Compound  Space group  Case  Method  Remark  Surface energy per unit area [J/m²]
Ti4ZnSi7  I-4m2  (001) surface  DFT-r2SCAN  -  1.67
CsLiSO3·2H2O  Cm  (001) surface plane  r²SCAN+rVV10  may be polar  0.52
Co21Ge2B6  Fm-3m  (111) surface  DFT-r2SCAN  -  2.17
TaNb3Ni2  Fmm2  (113) surface, no spin  DFT-r2SCAN  -  2.51